| crystal | system | method | remark | equilibrium trap charge state with the Fermi level at E_v of In0.5Ga0.5As [e] | q (E_F at In0.5Ga0.5As CBM) [e] |
|---|---|---|---|---|---|
| H-decorated V_As near the interface between Al2O3 and cation-terminated In0.5Ga0.5As(001) | 4.9 Å into the In0.5Ga0.5As from interface 1, the upper cation-terminated (001) face of In0.5Ga0.5As against Al2O3 | HSE06 | one site in one model; shallow levels aren't counted | 2 | 0.00 |